Computed values

Q: What does AM05 give for hexagonal AlHg2Sr2Zn (No. 187) (remark: doubtful: the cell and its end members may not have kept one structure)?
A: The mixing enthalpy with respect to P-6m2 Sr2Zn3Al and P-6m2 Sr2Hg3Al is -36.55 meV/atom.

Q: What does r2SCAN give for silver-site tellurium in delafossite AgAlO2 (No. 166) (14.3% Te substitution)?
A: The optical reflectance for 589 nm light is 17.58 %, the RI at 589 nm is 2.426, the k (589 nm) is 0.188, the RI at 193 nm is 1.450 and the k (193 nm) is 0.879.

Q: What does r2SCAN give for orthorhombic CGeNb3 (No. 63)?
A: The density ρ is 8.184 g/cm3, the mean nearest-neighbor separation is 2.283 angstrom, the length of lattice vector a is 3.344 angstrom, the b is 10.55 angstrom, the unit-cell edge length c is 8.358 angstrom and the mean bond length at the Ge site for 8-fold coordination is 2.694 angstrom.

Q: What does PBEsol give for the (100) surface of TiSiSb (P4/nmm) (7.2 Å film)?
A: The E_vac − E_F is 4.28 eV.